At the RPBE on r2SCAN geometries level, Si migration by the interstitial mechanism in Hf [P63/mmc] (remark: the same calculation in r2SCAN missed its lab check) shows an energy of the highest transition state relative to the substitutional impurity of 2.28 eV.